First-principles data

formula, case, theory, remark, result
zircon-type HfO4Si, "pair made of a titanium substitutional on hafnium and a phosphorus substitutional on silicon (Ti_{Hf}–P_{Si}), lowest-energy structure taken separately for each charge", DFT-r2SCAN, not checked against measurements, "transition level ε(−1/0) measured from the VBM 5.04 eV; shift per unit pressure of the (0/-1) defect level measured from the valence band edge, E_T − E_V 37 meV/GPa; rate of change with pressure of E_C − E_T for the (0/-1) level -12 meV/GPa"
P_N in free-standing monolayer β-ZrNCl, -, DFT-HSE06, such values missed their lab check, transition level ε(0/+2) measured from the VBM 1.37 eV; transition level ε(0/+2) measured down from the CBM 1.52 eV; defect level ε(+2/0) with respect to the vacuum level -6.06 eV
single Ni impurity atom in glassy SiOₓ with x = 1.75, averaged over the lowest-energy site in each cell, PBEsol on r2SCAN geometries, not checked against measurements; the glass is a bond-switching model; charge or spin leaves the guest in some cells; an electronic state is unsure; inside a band, transition level ε(+2/+3) measured from the VBM -0.88 eV
zircon-type O4SiZr, nitrogen interstitial defect (N_{i}), DFT-HSE06, a lower state may be missing; an unsure finite-size correction; the carriers may be the host's own; a charge may not be stable; the host's gap may be too narrow; this method missed its lab check, transition level ε(+3/+5) measured from the VBM 0.57 eV; transition level ε(+3/+5) measured down from the CBM 5.89 eV